Within SevenNet-l3i5 (machine-learned potential), yttrium aluminum fluoride (Y3AlF12) (Im-3m) is found to have an E_form of -3.94 eV atom⁻¹.
Within MEAM (force field), the (100) surface of D022 TiAl3 (I4/mmm) (7.7 Å film) is found to have a specific surface energy of 1.50 J m-2.
The (100) face of strontium calcium titanium oxide (SrCaTi2O6) (I-42m) (8.2 Å thick film) was studied in r²SCAN (remark: doubtful: it includes the strain energy of another functional's geometry), where its specific surface energy equals 1.15 J m-2.
Within r²SCAN, intermetallic Fe2CoPt(010) (Immm) (4.3 Å thick film) is found to have a workfunction of 4.99 eV.